Computed values

the study of adsorption in HSE06+D4 (starting from r2SCAN+rVV10's structures) predicts that the defect stannite CdIn2Te4(102) surface has an adsorption energy of oxygen from HSE06 with the D4 dispersion correction of 1.81 eV, an adsorption energy of sulfur from HSE06 with the D4 dispersion correction of -0.13 eV and an oxygen adsorption energy minus sulfur adsorption energy using HSE06 with the D4 dispersion correction of 1.94 eV. the study of adsorption in HSE06+D4 (starting from r2SCAN+rVV10's structures) gives the orthorhombic Cd3ZnTe2Se2(230) surface (space group Pmn21, orthorhombic) an adsorption energy of oxygen from HSE06 with the D4 dispersion correction of 1.99 eV, an adsorption energy of sulfur from HSE06 with the D4 dispersion correction of 0.63 eV and an oxygen adsorption energy minus sulfur adsorption energy using HSE06 with the D4 dispersion correction of 1.36 eV. the study of adsorption in HSE06+D4 (starting from r2SCAN's structures) predicts that the triclinic CoNi7Si8(-111) surface (space group P-1, triclinic) has an adsorption energy of oxygen from HSE06 with the D4 dispersion correction of -1.66 eV. the study of adsorption in HSE06+D4 (starting from r2SCAN's structures) predicts that the tetragonal ScSiSb(001) surface (space group P4/nmm, tetragonal) has an adsorption energy of oxygen from HSE06 with the D4 dispersion correction of -1.16 eV.